Calculated properties

Formula	Theory	Remark	Result
amorphous La48Si47Y5 oxide	DFT-r2SCAN	a learned potential made the glass	computed bandgap energy with band tails included 4.52 eV
Si30.4Ca13.7O19N36.9 glass	r2SCAN+rVV10	a learned potential made the glass	mass per unit volume 2.930 g cm⁻³; tensile modulus 136 GPa; average cation coordination 4.65; mean bond distance 2.027 angstrom; energy of formation -1.86 eV/atom
Si/In-doped SnO2 glass (15 cation % Si and 5 cation % In)	DFT-r2SCAN	a learned potential made the glass	static relative permittivity ε_r 12.5
Zn/Zr-doped In2O3 glass (11 cation % Zn and 10 cation % Zr)	r2SCAN+rVV10	a learned potential made the glass	mass per unit volume 6.567 g cm⁻³; tensile modulus 110 GPa; average cation coordination 5.54; mean bond distance 2.141 angstrom; energy of formation -1.96 eV/atom
Ta/Hf/La-doped Al2O3 glass (7 cation % Ta, 6 cation % Hf and 6 cation % La)	r2SCAN with HSE06's shift	a learned potential made the glass	computed E_g (Tauc) 5.49 eV; n at 633 nm 1.779
(Sn0.78Ge0.22)O2 glass	DFT-r2SCAN	a learned potential made the glass	static relative permittivity ε_r 13.8
Zr-Hf-Si-Y-O glass (cation ratio Zr:Hf:Si:Y = 56:17:17:10)	DFT-r2SCAN	a learned potential made the glass	static relative permittivity ε_r 17.6
amorphous Ta73Y27 oxide	r2SCAN with HSE06's shift	a learned potential made the glass	computed E_g (Tauc) 4.86 eV; n at 633 nm 2.066
Hf-Si-Nb-La-O glass (cation ratio Hf:Si:Nb:La = 50:29:11:10)	r2SCAN with HSE06's shift	a learned potential made the glass	computed E_g (Tauc) 4.74 eV; n at 633 nm 1.899
Hf29.8Zr4.8O57.5N7.8 glass	r2SCAN+rVV10	a learned potential made the glass	mass per unit volume 9.166 g cm⁻³; tensile modulus 164 GPa; average cation coordination 6.35; mean bond distance 2.119 angstrom; energy of formation -3.45 eV/atom
Zr-Hf-La-Mg-O glass (cation ratio Zr:Hf:La:Mg = 36:26:26:12)	r2SCAN with HSE06's shift	a learned potential made the glass	computed E_g (Tauc) 5.32 eV; n at 633 nm 2.078
Ta-Al-O glass (cation ratio Ta:Al = 71:29)	r2SCAN with HSE06's shift	a learned potential made the glass	computed E_g (Tauc) 4.87 eV; n at 633 nm 1.971
germanium-arsenic-tellurium-selenium glass (16 at.% Ge, 6 at.% As, 8.6 at.% Te and 69.4 at.% Se)	DFT-HSE06	a learned potential made the glass	computed electronic gap not counting tail states 2.11 eV
In-Al-Zn-O glass (cation ratio In:Al:Zn = 63:29:8)	r2SCAN with HSE06's shift	a learned potential made the glass	n at 633 nm 1.980
La/Mg-doped SiO2 glass (15 cation % La and 6 cation % Mg)	DFT-r2SCAN	a learned potential made the glass	ΔE_f -3.023 eV/atom
La20.8Si20O35.6N23.7 glass	a learned potential	-	density (d) 4.926 g cm⁻³; atomic number density 68.23 atoms/nm³; mean coordination of the cations 5.565
Si-Al-B-O glass (cation ratio Si:Al:B = 51:40:9)	DFT-r2SCAN	a learned potential made the glass	static relative permittivity ε_r 5.09
Hf-Zr-Ta-O glass (cation ratio Hf:Zr:Ta = 40:39:21)	r2SCAN+rVV10	a learned potential made the glass	mass per unit volume 7.661 g cm⁻³; tensile modulus 132 GPa; average cation coordination 6.37; mean bond distance 2.093 angstrom; energy of formation -3.54 eV/atom
Si-Al-Na-B-O glass (cation ratio Si:Al:Na:B = 52:20:16:12)	r2SCAN+rVV10	a learned potential made the glass	mass per unit volume 2.259 g cm⁻³; tensile modulus 53.5 GPa; average cation coordination 4.10; mean bond distance 1.802 angstrom; energy of formation -2.90 eV/atom
amorphous Hf35Zr29Al20Y16 oxide	r2SCAN with HSE06's shift	a learned potential made the glass	computed E_g (Tauc) 5.47 eV; n at 633 nm 2.014
arsenic-antimony-tellurium-selenium glass (27 at.% As, 32 at.% Sb, 27 at.% Te and 14 at.% Se)	r2SCAN with HSE06's shift	a learned potential made the glass	n at 1550 nm 4.587
Ta-Ba-O glass (cation ratio Ta:Ba = 72:28)	DFT-r2SCAN	a learned potential made the glass	static relative permittivity ε_r 16.4
gallium-germanium-arsenic-tellurium glass (5 at.% Ga, 11 at.% Ge, 25 at.% As and 59 at.% Te)	r2SCAN with HSE06's shift	a learned potential made the glass	n at 1550 nm 4.252
Zr-La-Y-Hf-O glass (cation ratio Zr:La:Y:Hf = 36:28:19:17)	DFT-r2SCAN	a learned potential made the glass	static relative permittivity ε_r 23.8
germanium-selenium glass (17 at.% Ge and 83 at.% Se)	r2SCAN with HSE06's shift	a learned potential made the glass	n at 1550 nm 2.470
germanium-antimony-selenium glass (20 at.% Ge, 47 at.% Sb and 33 at.% Se)	r2SCAN+rVV10	a learned potential made the glass	mass per unit volume 5.453 g cm⁻³; tensile modulus 27.8 GPa; average CN 2.96; mean bond distance 2.677 angstrom; energy of formation -0.0217 eV/atom
germanium-antimony-tellurium-selenium glass (29 at.% Ge, 23 at.% Sb, 41 at.% Te and 7 at.% Se)	r2SCAN with HSE06's shift	a learned potential made the glass; this method failed a lab check: Tauc gap, between like materials	computed E_g (Tauc) 0.410 eV
amorphous Zr79Lu21 oxide	r2SCAN with HSE06's shift	a learned potential made the glass	computed E_g (Tauc) 5.21 eV; n at 633 nm 2.137
ITZO glass (In:Zn:Sn = 45:36:19)	r2SCAN with HSE06's shift	a learned potential made the glass	n at 633 nm 2.110
non-crystalline nickel-titanium-copper (63 at.% Ni, 28 at.% Ti and 9 at.% Cu)	DFT-r2SCAN	a learned potential made the glass	mass per unit volume 7.668 g cm⁻³; average CN 12.2; mean bond distance 2.572 angstrom; energy of formation -0.244 eV/atom
Al19.7Hf11.6Y11.6O30.8N26.3 glass	r2SCAN+rVV10	a learned potential made the glass	mass per unit volume 5.823 g cm⁻³; tensile modulus 144 GPa; average cation coordination 5.09; mean bond distance 2.095 angstrom; energy of formation -2.58 eV/atom
ITZO glass (In:Zn:Sn = 37:34:29)	DFT-r2SCAN	a learned potential made the glass	static relative permittivity ε_r 14.9